r²SCAN+U run on MnFe6In3GaGeO18 (space group Pnn2) (remark: the magnetic order is undecided) finished: net magnetic moment μ = 0.2 μB/atom